First-principles data

Crystal & Symmetry & Case & Functional & Result \\
\hline
magnesium nickel oxide (MgNiO2) & I4_1/amd & at 600 K & r²SCAN+U & cutoff frequency for 50% of the phonon heat transport in 100 nm grains 131 cm^-1; cutoff frequency for 90% of the phonon heat transport in 100 nm grains 370 cm^-1 \\
AlAsO4 & P3121 & at 300 K & r2SCAN meta-GGA & median mean free path of heat-carrying phonons 28 nm; median speed of heat-carrying phonons 2.9 km s⁻¹; median lifetime of heat-carrying phonons 11 ps \\